a-GaZnO (Ga:Zn = 2:1), Ga atom (bonded to 4 O; 3.14 Å from the defect) at interstitial H (charge +1; as a hydroxyl; nearest metals Ga at 2.4 Å, Zn at 2.5 Å, Zn at 2.6 Å, Ga at 2.8 Å and Ga at 3.1 Å)
functional: r²SCAN
remark: not checked against measurements; a learned potential made the glass; without the cell's charged background, about 0.2 eV higher per unit of positive charge; with the core hole its sign may differ
initial-state gallium 1s core-electron binding energy minus its mean value in the film without defects: 0.47 eV
change in the atom's initial-state Ga 1s binding energy on introducing the defect: 0.17 eV

a-InGaO (In:Ga = 1:2), Ga atom (bonded to 4 O and 1 H; to 4 O without the defect; 1.84 Å from the defect) at an O vacancy holding two H (charge 0; as two H on metals; the missing O was bonded to 3 Ga; nearest metals Ga at 1.9 Å, Ga at 2.3 Å, Ga at 2.7 Å, Ga at 3.0 Å and Ga at 3.3 Å)
functional: r²SCAN
remark: not checked against measurements; a learned potential made the glass; includes a lasting rearrangement of the glass; with the core hole its sign may differ
initial-state gallium 1s core-electron binding energy minus its mean value in the film without defects: 0.04 eV
change in the atom's initial-state Ga 1s binding energy on introducing the defect: -0.11 eV

amorphous Ga<sub>2</sub>O<sub>3</sub>, Ga atom (bonded to 4 O; 3.37 Å from the defect) at an O vacancy (charge 0; the missing O was bonded to 3 Ga; nearest metals Ga at 1.4 Å, Ga at 1.7 Å, Ga at 2.5 Å, Ga at 3.3 Å and Ga at 3.4 Å)
functional: r²SCAN
remark: not checked against measurements; a learned potential made the glass; with the core hole its sign may differ
initial-state gallium 1s core-electron binding energy minus its mean value in the film without defects: 0.14 eV
change in the atom's initial-state Ga 1s binding energy on introducing the defect: -0.08 eV

a-GaZnO (Ga:Zn = 5:1), Ga atom (bonded to 4 O; 3.77 Å from the defect) at an O vacancy with one H 3.9 Å away (charge -1; as H on metal; the missing O was bonded to 2 Ga and 2 Zn; the metals nearest to the vacant site are Ga at 1.4 Å, Ga at 1.7 Å, Ga at 2.1 Å, Ga at 3.0 Å and Ga at 3.6 Å)
functional: r²SCAN
remark: not checked against measurements; a learned potential made the glass; metals trap two of the electrons; without the cell's charged background, about 0.2 eV higher per unit of positive charge; with the core hole its sign may differ
initial-state gallium 1s core-electron binding energy minus its mean value in the film without defects: -0.24 eV
change in the atom's initial-state Ga 1s binding energy on introducing the defect: 0.14 eV

a-InGaO (In:Ga = 1:5), Ga atom (bonded to 5 O; to 4 O without the defect; 2.58 Å from the defect) at interstitial H (charge -1; as a hydroxyl; nearest metals Ga at 2.5 Å, Ga at 2.5 Å, Ga at 2.6 Å, Ga at 2.6 Å and Ga at 2.9 Å)
functional: r²SCAN
remark: not checked against measurements; a learned potential made the glass; metals trap two of the electrons, and in HSE06 such forms are almost never as stable as charge +1; includes a lasting rearrangement of the glass; without the cell's charged background, about 0.2 eV higher per unit of positive charge; with the core hole its sign may differ
initial-state gallium 1s core-electron binding energy minus its mean value in the film without defects: 0.40 eV
change in the atom's initial-state Ga 1s binding energy on introducing the defect: 0.04 eV

a-InGaO (In:Ga = 1:1), Ga atom (bonded to 4 O and 1 H; to 5 O without the defect; 2.07 Å from the defect) at an O vacancy holding one H (charge +1; as H on metal; the missing O was bonded to 2 In and 2 Ga; nearest metals Ga at 2.1 Å, In at 2.2 Å, Ga at 2.4 Å, In at 2.9 Å and In at 3.4 Å)
functional: r²SCAN
remark: not checked against measurements; a learned potential made the glass; the structure isn't a minimum in HSE06; without the cell's charged background, about 0.2 eV higher per unit of positive charge; with the core hole its sign may differ
initial-state gallium 1s core-electron binding energy minus its mean value in the film without defects: 0.75 eV
change in the atom's initial-state Ga 1s binding energy on introducing the defect: 0.66 eV